First-principles data

crystal & symmetry & system & functional & remark & result \\
\hline
SrBi₂Ta₂O₉ & Aea2 & bismuth vacancy defect & HSE & By its imaginary polar vibration the perfect crystal would distort at 0 K, and these numbers are for the undistorted form & (2+/3+) charge transition level above the VBM 0.05 eV; (2+/3+) charge transition level below the CBM 3.65 eV \\
Ba₅Ge₂Sb & I4/mcm & - & r²SCAN & - & occupied Ba 5p band centre relative to the VBM -14.28 eV; occupied Ge 4s band centre relative to the VBM -7.52 eV; occupied Ge 4p band centre relative to the VBM -1.33 eV \\
beta-HfNI & - & - & HSE06 + SOC & - & ni at 600 K 2.9e+14 cm⁻³ \\
Rb₂AmO₃ & C2/m & - & r²SCAN & - & nearest-neighbour Am–O distance 2.26 Å; nearest-neighbour Rb–O distance 2.71 Å \\
Cd3BeS4 & I-42m & - & r²SCAN & - & average linear thermal expansion coefficient at 200 K 4.8 10⁻⁶/K; average linear thermal expansion coefficient at 300 K 6.2 10⁻⁶/K; average linear thermal expansion coefficient at 400 K 6.8 10⁻⁶/K; average linear thermal expansion coefficient at 500 K 7.1 10⁻⁶/K; average linear thermal expansion coefficient at 700 K 7.4 10⁻⁶/K; average linear thermal expansion coefficient at 1000 K 7.6 10⁻⁶/K \\
Ru₃Ir & Pmm2 & - & r²SCAN & - & electric field gradient (EFG) Vzz at iridium nuclei -2.02 ×10²¹ V/m²; Ir quadrupolar asymmetry parameter ηQ 0.49; Ir quadrupolar coupling constant CQ (absolute value) 39.8 MHz; highest Ir NQR frequency 20.7 MHz \\
Ce₂CdO₂Se₂ & P4₂/nmc & - & r²SCAN & - & electric field gradient (EFG) Vzz at selenium nuclei -14.5 ×10²¹ V/m²; Se quadrupolar asymmetry parameter ηQ 0.38 \\
ZnGe(PO₄)₂ & C2/m & 300 K & r²SCAN & - & frequency at 50% cumulative lattice thermal conductivity 147 cm⁻¹ \\
CoPt2 & I4/mmm & - & r²SCAN + SOC & - & Co orbital moment for magnetization along [−0.09 0 1] 0.082 μ_B; Pt orbital moment for magnetization along [−0.09 0 1] 0.068 μ_B; orbital magnetic moment of cobalt with spins along [1 0 0] 0.029 μ_B; orbital magnetic moment of platinum with spins along [1 0 0] 0.069 μ_B \\
Na3Gd(CO3)3 & Ama2 & - & r²SCAN & - & Na root mean square displacement (1D RMSD) at 0 K 0.067 Å; Gd root mean square displacement (1D RMSD) at 0 K 0.032 Å; C root mean square displacement (1D RMSD) at 0 K 0.054 Å; O root mean square displacement (1D RMSD) at 0 K 0.065 Å \\
alpha-TiNBr & - & aluminum on the titanium site, chemical potential limit: equilibrium with host decomposition phases & r²SCAN+rVV10 with HSE06 band edges & - & defect formation energy ΔHD,q (q = +3, EF = EV) 0.67 eV; defect formation energy ΔHD,q (q = +2, EF = EV) 1.40 eV \\
wurtzite BP & - & hydrogen at an interstitial site & HSE & further charges may be stable & (-/+) charge transition level above the VBM 0.68 eV; (-/+) charge transition level below the CBM 1.03 eV \\